Calculated properties

Ga4HgP4Se (R3m), F_Se, at the defect's most favorable μ limit by r2SCAN with HSE06 band edges => defect formation energy at mid-gap 0.21 eV
AlGaO3 (R32), Ga_Al, at the defect's most favorable μ limit by r2SCAN with HSE06 band edges => defect formation energy at mid-gap 0.16 eV
BiPS4 (bismuth thiophosphate) (Ibca), Fe_Bi, 8e site at (0, 0.25, 0.11), most favorable growth conditions for the defect by r2SCAN+rVV10 with HSE06 band edges (remark: further charges may be stable) => defect formation energy at mid-gap 1.08 eV
reidite (zirconium silicate) (I4_1/a), Si_i, at the defect's most favorable μ limit by r2SCAN with HSE06 band edges (remark: further charges may be stable) => defect formation energy at mid-gap 2.27 eV
MgB9N (R-3m), Mg vacancy, in the growth that favours it most by r2SCAN with HSE06 band edges (remark: further charges may be stable) => defect formation energy at mid-gap 0.39 eV
KBePO4 (potassium beryllium phosphate) (Pna2_1), H_i, at the defect's most favorable μ limit by r2SCAN with HSE06 band edges => defect formation energy at mid-gap 2.23 eV
CuInSiS4 (I-4), Sn on In's site, in the growth that favours it most by r2SCAN with HSE06 band edges => defect formation energy at mid-gap 0.66 eV
CuPt-ordered Ga2AsP (R3m), As on P's site, in the growth that favours it most by r2SCAN with HSE06 band edges (remark: Its formation energy is below zero at every Fermi level, so either the crystal takes up this defect in bulk, or a competing phase that would limit it isn't listed) => defect formation energy at mid-gap -0.17 eV